PbIBr [Pca21] by HSE06+D3 -> theoretical band gap E$_{g}$ 3.04 eV